r2SCAN meta-GGA predicts that VNi2/CdS(000-1) has an areal energy density of the interface of 0.59 J m-2.